DFT results

formula & symmetry & system & theory & calculated band gap [eV] & measured \\
\hline
triclinic Cd2 Mg3 S4 Se2 Zn1 & P1, triclinic & - & SCAN0 & 4.14 & - \\
Rh1 Ta1 & - & (001) thin film, thickness ≈ 11 Å, indexed as {0001} in the underlying hexagonal cell & hybrid DFT (HSE06) & 0.00 & - \\
rhombohedral Au1 Cl1 Cs1 Rb1(11-20) surface & R3m, rhombohedral & 12.0 Å thick film & vdW-DF-cx & 2.68 & - \\
cubic Ir1 Li1 Sn1 Ti1 & F-43m, cubic & - & DFT (LDA) & 0.93 & - \\
monoclinic Si1 Te1 & C2, monoclinic & - & HSE06+D3 & 0.85 & Si1 Te1 (amorphous): optical gap = 1.24 eV (mobility edge to mobility edge transition, pump-probe reflectivity) \\
orthorhombic Br1 Cl1 I2 N4 Zr4 & Fmm2, orthorhombic & - & rev-vdW-DF2 & 1.35 & - \\
hexagonal Lu2 O2 Se1(11-20) surface & P6$_{3}$/mmc, hexagonal & 5.6 Å thick film & hybrid DFT (HSE06) & 2.96 & - \\
Pb3S2I2 & - & (110) film, about 12 Å thick (on the ordered crystal's own axes) & hybrid DFT (HSE06) & 2.34 & - \\
Sr8RhAu2 & C2/m & (010) surface, 9.6 Å film & rev-vdW-DF2 & 0.00 & - \\
trigonal Br6 Ir1 Na1 Rb2(10-10) surface & P-3m1, trigonal & 19.1 Å thick film & HLE17 & 2.18 & - \\
monoclinic In1 P1 Rb1(010) surface & C2/m, monoclinic & 10.4 Å thick film & hybrid DFT (HSE06) & 0.85 & - \\
orthorhombic Al3 Co1 Ni3 & Imm2, orthorhombic & - & PBEsol+DMFT & 0.00 & - \\
ZnTaF6 & Immm & - & DFT (r2SCAN) & 0.00 & - \\
Ga3AlP3Sb & R3m & - & sX-LDA & 0.15 & - \\
SrAg5In & I-4m2 & (100) surface, 3.6 Å film & hybrid DFT (HSE06) & 0.00 & - \\
tetragonal As2 Cu1 Ho1 & P4/nmm, tetragonal & - & HSE12s & 0.00 & - \\